Within HSE06, orthorhombic In₂Ga₂AlAs₅ (space group Imm2, No. 44) is found to have a calculated smallest direct gap of 1.023 eV. monoclinic CuAg₂C₃N₃S₃ (space group Cm, No. 8) (+3.6% (001) biaxial strain, out-of-plane dimension fixed) was studied in r2SCAN, where its lowest optical phonon at the zone centre (negative if imaginary) equals 33.78 cm⁻¹, its mean electronic relative permittivity equals 3.541 and its long-wavelength refractive index (mean over directions) equals 1.882. ZrNi3B (space group Pm-3m) was studied in GAM (remark: without LO-TO splitting), where its highest zone-center phonon frequency equals 702 cm-1. Sc3AlN4 (space group R-3m) was studied in r2SCAN, where its calculated smallest direct gap equals 1.911 eV. tetragonal Sr₂ScTaO₆ (space group I4/m, No. 87) was studied in r2SCAN, where its volume equals 13.1 Å³/atom. B3NP2 (space group Imm2) (+1.5% uniaxial strain along [010]) was studied in GLLB-SC, where its calculated band gap equals 1.06 eV. monoclinic LaAuS₂O (space group P2₁, No. 4) was studied in r2SCAN, where its formation energy equals -1.49 eV/atom. tetragonal In₄RhCu (space group I422, No. 97) was studied in AM05 (remark: doubtful: it includes the strain energy of another functional's geometry), where its formation energy equals -0.17 eV/atom. InAl5N6 (space group P3m1) was studied in PBEsol (remark: doubtful), where its lattice thermal conductivity along the c axis at 300 K equals 29.71 W/(m K). monoclinic Ta₄Se₃S₅ (space group Cm, No. 8) was studied in rVV10, where its bulk modulus equals 45 GPa. Within PBEsol, Sc2SbTe (space group R3m) is found to have a bulk modulus of 69 GPa. Within HISS, SrCaY2Au4Zn4 (space group C2/m) (+2.4% biaxial strain in the (001) plane) is found to have an energy relative to the unstrained cell of 7.708 meV/atom and a mean in-plane stress, positive in tension of 2.161 GPa. Within HSE06+D3(BJ), trigonal Pt₃Se₄Te₂ (space group P3m1, No. 156) is found to have a density of states within about 0.2 eV of the Fermi level of 0.234 states/eV per atom, a shear modulus (Hill average) of 53.79 GPa, a Young's modulus (Hill average) of 133.6 GPa, an elastic constant C11 of 221.8 GPa, an elastic constant C12 of 69.17 GPa and an elastic constant C13 of 54.60 GPa. Within PET-MAD-S 1.6 (machine-learned potential), TiV2Ru (space group F-43m) (at 6 GPa) is found to have a volume of 13.5 Å³/atom. rhombohedral CaZn₃SeTe₃ (space group R3m, No. 160) was studied in PBEsol, where its hole mass (harmonic mean over directions) equals 0.342 m_e. Within PBEsol, Ta2TiSi2C5 (space group P3m1) (-1.5% biaxial strain in the (11-20) plane) (remark: without LO-TO splitting) is found to have a highest zone-center phonon frequency of 781 cm-1.